At the RPBE//rev-vdW-DF2 level, the reaction cyclo[CH2CH2CHCHCH]* → CpH* + H* on Si-terminated C54-TiSi2(111) (remark: not checked against measurements) shows a reaction energy relative to isolated adsorbed species, without coadsorbate interactions of 0.37 eV.